DFT results

Crystal & Symmetry & Case & Method & Remark & Result \\
\hline
anosovite-type tritantalum pentanitride & - & Cu incorporated on the Ta sublattice, 8f Wyckoff site, 6 N neighbours at a mean 2.09 Å, elemental reservoirs & r²SCAN with HSE06 band edges & not checked against measurements & formation energy with Fermi level in mid gap 7.69 eV; most stable charge with Fermi level in mid gap 2 e \\
YAl3N4 & Cm, no. 8 & As incorporated on the Al sublattice, ordered alloy, substitution at a 2a site surrounded by 4 nitrogen atoms on average 1.96 Å away, grown to best favour this substitution, with arsenic and aluminum chemical potentials of -0.75 and -2.23 eV referenced to the pure elements & r²SCAN with HSE06 band edges & the host itself is unstable; the chemical potentials are unsure; not checked against measurements & formation energy with Fermi level in mid gap 2.70 eV \\
β-Ga2O3 & C2/m & interstitial Cr, with the pure elements as reservoirs & rev-vdW-DF2 with HSE06 band edges & a lower state may be missing; an unsure finite-size correction; not checked against measurements & formation energy with Fermi level in mid gap -0.14 eV; most stable charge with Fermi level in mid gap 3 e \\
2H-tungsten(IV) selenide & P6_3/mmc, no. 194 & Mn incorporated on the W sublattice, chemical potentials referenced to the elemental phases & r²SCAN+rVV10 with HSE06 band edges & not checked against measurements & formation energy with Fermi level in mid gap 1.37 eV; most stable charge with Fermi level in mid gap 0.00 e \\
periclase (magnesium monoxide) & - & interstitial Ti, chemical potentials referenced to the elemental phases & rev-vdW-DF2 with HSE06 band edges & a lower state may be missing; an unsure finite-size correction; not checked against measurements & formation energy with Fermi level in mid gap 7.42 eV; most stable charge with Fermi level in mid gap 3 e \\
2H-MoS2 & P63/mmc & interstitial Zn, with the pure elements as reservoirs & r²SCAN+rVV10 with HSE06 band edges & a lower state may be missing; not checked against measurements & formation energy with Fermi level in mid gap 1.36 eV; most stable charge with Fermi level in mid gap 1 e \\
hexagonal cadmium monosulfide & - & interstitial Al, chemical potentials referenced to the elemental phases & hybrid DFT (HSE06) & a lower state may be missing; the guest may have taken a host atom's site; not checked against measurements & formation energy with Fermi level in mid gap 0.19 eV; most stable charge with Fermi level in mid gap 3 e; formation energy with Fermi level at valence band top (charge +3) -3.15 eV; formation energy with Fermi level at valence band top (charge +2) -1.57 eV; formation energy with Fermi level at valence band top (charge +1) 0.22 eV \\
Si2CN4 & Aea2 & F on N's site, on the 8b site with 1 C neighbours at a mean 1.21 Å, with the pure elements as reservoirs & r²SCAN with HSE06 band edges & not converged with the cell's size; not checked against measurements & formation energy with Fermi level in mid gap -1.83 eV; most stable charge with Fermi level in mid gap 0.00 e \\
cuprite (red copper oxide) & - & interstitial H, chemical potentials referenced to the elemental phases & hybrid DFT (HSE06) & not checked against measurements & formation energy with Fermi level in mid gap 1.36 eV; most stable charge with Fermi level in mid gap 0.00 e; formation energy with Fermi level at valence band top (charge +1) 0.98 eV; formation energy with Fermi level at valence band top (charge 0) 1.36 eV; formation energy with Fermi level at valence band top (charge -1) 2.95 eV \\
ordered inverse spinel dizinc stannate & P4_122, no. 91 & Ge incorporated on the Sn sublattice, chemical potentials referenced to the elemental phases & r²SCAN with HSE06 band edges & not checked against measurements & formation energy with Fermi level in mid gap 0.06 eV; most stable charge with Fermi level in mid gap 0.00 e \\
wurtzite aluminium nitride & - & Sr incorporated on the Al sublattice, chemical potentials referenced to the elemental phases & r²SCAN with HSE06 band edges & not converged with the cell's size; not checked against measurements & formation energy with Fermi level in mid gap 4.82 eV; most stable charge with Fermi level in mid gap -1 e \\
orthorhombic germanium(II) selenide & - & Si incorporated on the Ge sublattice, chemical potentials referenced to the elemental phases & rev-vdW-DF2 with HSE06 band edges & not checked against measurements & formation energy with Fermi level in mid gap 0.50 eV; most stable charge with Fermi level in mid gap 0.00 e \\
cubic SrTiO3 & Pm-3m & Co on Ti's site, with the pure elements as reservoirs & hybrid DFT (HSE06) & a hybrid suits this metal reservoir poorly; not checked against measurements & formation energy with Fermi level in mid gap 6.76 eV; most stable charge with Fermi level in mid gap -2 e; formation energy with Fermi level at valence band top (charge +3) 6.47 eV; formation energy with Fermi level at valence band top (charge +2) 6.91 eV; formation energy with Fermi level at valence band top (charge +1) 7.36 eV; formation energy with Fermi level at valence band top (charge 0) 7.84 eV \\
ferroelectric lithium metaniobate & R3c, no. 161 & Sn incorporated on the Li sublattice, chemical potentials referenced to the elemental phases & r²SCAN with HSE06 band edges & not checked against measurements & formation energy with Fermi level in mid gap 0.07 eV; most stable charge with Fermi level in mid gap 3 e \\
ScAl7N8 & Cm, no. 8 & B incorporated on the N sublattice, ordered compound, not a random alloy, Wyckoff site 2a, 4 × Al at d_avg = 1.94 Å, Δμ_i = 0 for every element i (relative to the pure element) & r²SCAN with HSE06 band edges & not checked against measurements & formation energy with Fermi level in mid gap 6.59 eV; most stable charge with Fermi level in mid gap 0.00 e \\
zinc telluride & F-43m, no. 216 & interstitial Mo, chemical potentials referenced to the elemental phases & hybrid DFT (HSE06) & a lower state may be missing; a hybrid suits this metal reservoir poorly; not checked against measurements & formation energy with Fermi level in mid gap 3.85 eV; most stable charge with Fermi level in mid gap 1 e; formation energy with Fermi level at valence band top (charge +3) 1.83 eV; formation energy with Fermi level at valence band top (charge +2) 1.94 eV; formation energy with Fermi level at valence band top (charge +1) 2.69 eV; formation energy with Fermi level at valence band top (charge 0) 4.08 eV \\
tellurium-I & - & interstitial Mg, chemical potentials referenced to the elemental phases & hybrid DFT (HSE06) & an unsure finite-size correction; a lower state may be missing; not checked against measurements & formation energy with Fermi level in mid gap -0.10 eV; most stable charge with Fermi level in mid gap 2 e; formation energy with Fermi level at valence band top (charge +2) -0.83 eV; formation energy with Fermi level at valence band top (charge 0) 0.29 eV \\
sinoite (disilicon dinitride oxide) & - & Pd incorporated on the Si sublattice, chemical potentials referenced to the elemental phases & rev-vdW-DF2 with HSE06 band edges & not converged with the cell's size; not checked against measurements & formation energy with Fermi level in mid gap 7.93 eV; most stable charge with Fermi level in mid gap -1 e \\
α-SnO & P4/nmm & Br on O's site, with the pure elements as reservoirs & rev-vdW-DF2 with HSE06 band edges & an unsure finite-size correction; not converged with the cell's size; not checked against measurements & formation energy with Fermi level in mid gap 4.71 eV; most stable charge with Fermi level in mid gap 1 e \\
Al7BN8 & Cm, no. 8 & Sn incorporated on the B sublattice, ordered compound, μ_i set to the pure elements & r²SCAN with HSE06 band edges & not converged with the cell's size; not checked against measurements & formation energy with Fermi level in mid gap 1.21 eV; most stable charge with Fermi level in mid gap 1 e \\
4H-carborundum & - & Hf incorporated on the Si sublattice, site 2a, first shell 4 × C at 1.88 Å on average, μ_i = μ_i(elemental) & r²SCAN with HSE06 band edges & not checked against measurements & formation energy with Fermi level in mid gap 1.54 eV; most stable charge with Fermi level in mid gap 0.00 e \\
α-GeTe & R3m & Br on Te's site, with the pure elements as reservoirs & r²SCAN+rVV10 with HSE06 band edges & not checked against measurements & formation energy with Fermi level in mid gap 0.19 eV; most stable charge with Fermi level in mid gap 1 e \\
rhombohedral diantimony tritelluride & - & interstitial Cr, chemical potentials referenced to the elemental phases & r²SCAN+rVV10 with HSE06 band edges & an unsure finite-size correction; a lower state may be missing; not checked against measurements & formation energy with Fermi level in mid gap 0.59 eV; most stable charge with Fermi level in mid gap 1 e \\
beta-moly disilicide & - & interstitial As, chemical potentials referenced to the elemental phases & rev-vdW-DF2 with HSE06 band edges & an unsure finite-size correction; a lower state may be missing; not checked against measurements & formation energy with Fermi level in mid gap 9.13 eV; most stable charge with Fermi level in mid gap -1 e \\